{"compound": "Fe2WCSn", "space_group": "P4/mmm", "method": "LDA", "net magnetic moment μ [μB/atom]": 0.71}
{"compound": "intermetallic FeCo5Zn2", "space_group": "I4/mmm", "method": "LDA", "net magnetic moment μ [μB/atom]": 1.10}